DFT results

Compound & System & Functional & Remark & Isotropic ³¹P hyperfine coupling a [MHz] & Axial ³¹P hyperfine coupling b (A∥ = a + 2b) [MHz] \\
\hline
gallium phosphide & Au substituting for Ga, charge -1, spin 1/2, about Cs symmetry, nucleus: P with 3 Ga at 2.31 to 2.35 Å and 1 Au at 2.40 Å, 3.85 Å from the atom with the most spin, mean of 2 alike & PBEsol on HSE06 geometries & the isotropic part lacks core polarization; in a test radical the isotropic part was over 25% off the all-electron value & 43.7 & 27.3 \\